compound; symmetry; functional; remark; formation energy [eV per atom]
TiCoIr2; P4mm; PBEsol; -; -0.2
Al2GaP2As; I-4m2; PBEsol; -; -0.5
tetragonal BiSr₂; I4/mmm, #139; PET-OMAD-S (machine-learned potential); -; -0.8
cubic Ta₃ZrC₄; Pm-3m, #221; r²SCAN; doubtful: it includes the strain energy of another functional's geometry; -0.8
rhombohedral MoSiC₂; R3m, #160; PBEsol; -; 0.3
tetragonal SnCdSe₂; P-4m2, #115; WC; -; -0.3
Be2ZnCu3; P-3m1; LAK; doubtful: it includes the strain energy of another functional's geometry; 0.0
K2CaF4; I4/mmm; LDA; doubtful: it includes the strain energy of another functional's geometry; -3.4